{"compound": "Bi2MnNiO6", "space_group": "No. 14", "method": "r²SCAN", "computed largest gap near E_F [eV]": 1.230, "computed highest occupied to lowest unoccupied eigenvalue gap [eV]": 1.230}
{"compound": "In8P7As", "space_group": "Amm2", "system": "neutral As-on-In antisite (site 1 of 6), 32-atom cell, from the pure elements", "method": "HSE06", "remark": "doubtful: it includes the strain energy of another functional's geometry", "E_f [eV]": 2.39}
{"compound": "BaRh2B2", "space_group": "No. 139", "system": "(1 0 1) surface plane, 7.3 Å thick film", "method": "HISS+SOC", "remark": "doubtful: it includes the strain energy of another functional's geometry", "specific surface energy [J m-2]": 1.48}
{"compound": "Sr3InO", "space_group": "No. 51", "system": "neutral Va(O) center, 30-atom cell, μ_i = μ_i(pure element)", "method": "SOGGA", "remark": "doubtful: it includes the strain energy of another functional's geometry", "E_f [eV]": 5.18}
{"compound": "sphalerite (zinc(II) sulfide)", "system": "Re(Zn) center, with 25% rhenium", "method": "WC", "remark": "doubtful: the moment doesn't fit the electron count, so bands are partly filled on this k-mesh", "computed highest occupied to lowest unoccupied eigenvalue gap [eV]": 0.000}
{"compound": "RhCo2Ni3Al6", "space_group": "No. 38", "system": "Pd(Co) center (site 2 of 2), 1/4 substitution", "method": "LDA", "electronic density of states near the Fermi level (within about 0.4 eV) [states/eV per atom]": 0.525, "near-E_F spin polarization [%]": 0.38, "maximum spin magnetic moment on a single atom [Bohr magnetons]": 0.253}
{"compound": "MgZn2N2", "space_group": "P-3m1", "method": "PET-OMat-S (machine-learned potential)", "E_form [eV per atom]": -0.22}
{"compound": "LaRhAsF", "space_group": "No. 129", "system": "(1 0 1) surface plane, 10.9 Å thick film", "method": "rVV10", "work function [eV]": 3.84}
{"compound": "Pd2Ni3GeSi3", "space_group": "No. 38", "system": "(0 1 0) surface plane, 10.7 Å thick film", "method": "HSE06", "work function [eV]": 4.80}
{"compound": "NbWMo", "space_group": "C2/m", "system": "(110) surface, 7.8 Å film", "method": "HISS+SOC", "electronic density of states near the Fermi level (within about 0.2 eV) [states/eV per atom]": 0.588}
{"compound": "MgBe2Se3", "space_group": "No. 9", "system": "(0 1 0) surface plane, 17.3 Å thick film", "method": "HSE06", "computed energy band gap [eV]": 3.58}
{"compound": "Nb3IrPt2", "space_group": "No. 123", "system": "(1 1 0) surface plane, 7.9 Å thick film", "method": "HSE06", "electronic density of states near the Fermi level (within about 0.2 eV) [states/eV per atom]": 0.740}
{"compound": "Hf4C2AsSe", "space_group": "No. 187", "system": "(11-20) surface plane, 6.8 Å thick film", "method": "rev-vdW-DF2", "work function [eV]": 4.03}
{"compound": "Sc4Rh7Ge6", "space_group": "Im-3m", "system": "Hf substituting for Sc, 1 in 8", "method": "HISS", "electronic density of states near the Fermi level (within about 0.4 eV) [states/eV per atom]": 0.301}
{"compound": "In8PAs7", "space_group": "No. 8", "system": "Se(As) center (site 4 of 7), 1/21 substitution", "method": "LDA", "remark": "doubtful: it includes the strain energy of another functional's geometry", "substitutional energy [eV]": -0.15}
{"compound": "In3Al3PAs5", "space_group": "R3", "system": "neutral In vacancy, 24-atom cell", "method": "HSE06", "remark": "doubtful: the moment doesn't fit the electron count, so bands are partly filled on this k-mesh", "computed largest gap near E_F [eV]": 0.694, "computed highest occupied to lowest unoccupied eigenvalue gap [eV]": 0.000, "net spin magnetisation per cell [Bohr magnetons]": 2, "maximum spin magnetic moment on a single atom [Bohr magnetons]": 0.441}
{"compound": "Ta3WS7Se", "space_group": "No. 8", "method": "OFR2", "electronic density of states near the Fermi level (within about 0.4 eV) [states/eV per atom]": 0.504}
{"compound": "Mg14GaSn", "space_group": "No. 187", "system": "neutral Va(Mg) center (next to 1 Ga, 10 Mg and 1 Sn), 32 atoms per supercell", "method": "PBEsol", "electronic density of states near the Fermi level (within about 0.4 eV) [states/eV per atom]": 0.428}
{"compound": "Co4Cu", "space_group": "No. 166", "system": "(0001) surface plane, 10.1 Å thick film", "method": "PBEsol", "net magnetization [μB per atom]": 1.32}
{"compound": "Fe5AgPt3Ni", "space_group": "Pmm2", "method": "PBEsol", "volume per atom [Å³ per atom]": 13.1}
{"compound": "Cu2In", "space_group": "No. 63", "system": "(0 0 1) surface plane, 10.7 Å thick film", "method": "HSE06", "computed energy band gap [eV]": 0.00}
{"compound": "TlHfSe2Cl", "space_group": "P21/m", "system": "(001) surface, 8.5 Å film", "method": "N12", "IP [eV]": 5.51}
{"compound": "Fe2CoGe", "space_group": "No. 216", "system": "Cu(Fe) center (next to 4 Fe and 4 Ge), with 6.25% copper", "method": "r²SCAN", "a-axis lattice constant [Å]": 5.699, "⟨d⟩ from the doped site to its 8 NNs [Å]": 2.518, "ΔV_atom/V_atom [%]": 0.297}
{"compound": "Ba2Mg17", "space_group": "No. 166", "system": "Ca(Ba) center, 1/4 substitution", "method": "PET-MAD-S 1.6 (machine-learned potential)", "substitutional energy [eV]": 0.45}